formula; symmetry; system; theory; O–Si separation averaged over 2 neighbours of the defect's oxygen atom (64-site supercell, single-k-point sampling) [Å]; net integrated spin magnetization [μ_B]
zinc-blende SiGe; F-43m; antimony substitutional on silicon paired with oxygen in an interstitial position, ordered alloy, charge state -1, Cs symmetry; r²SCAN; 1.748; 0